Simulation summary

With ωB97M-V/SMD//B3LYP-D4 with no outer waters, we obtain for [Ti(C6H5O7)(OH)3]2- in aqueous media (distorted octahedral, singlet, ligand bound by 1 alcohol O and 2 carboxyl O, protonated at carboxyl O; ligand, in any protonation state: citrate) a Wiberg bond order from Ti to the ligand's alcohol O of 0.57, a Wiberg bond order of the Ti–O(carboxyl) bond of 0.35, a lowest Ti–OH WBI of 0.85 and a largest Ti–hydroxide Wiberg bond order of 0.89.